Calculated properties

r2SCAN gives Cs₅Zr₂Br₂F₁₁ (I4/mmm, No. 139) a magnetization M of 0.00 μ_B/atom.
r2SCAN gives scheelite-type silver metaperiodate a crystal density of 5.82 g/cc, a decomposition energy ΔEd (compound minus competing phases) of 147 meV per atom and an E_coh of 2.71 eV atom⁻¹. Experiment gives it a density of 5.57 g/cm³.
r2SCAN+rVV10 predicts that cubic strontium disilicide has a G of 36 GPa and a Young modulus of 91 GPa.
r2SCAN+rVV10 predicts that MoTeSe (P-6m2) has a magnetization M of 0.00 μ_B/atom.